According to r²SCAN+U, the (11-4) surface of Ag3FeV2O8 (C2/c) (ending in O over O and O) has a Δz of surface O (positive away from the slab center) of -0.07 angstrom. At the DFT-r2SCAN level, a neutral F vacancy in Bi7O5F11 (C2) (site 4c at 0.18 0.24 0.98, F-rich) shows a formation energy before relaxation of 5.18 eV and a change in net magnetic moment of 1 Bohr magnetons.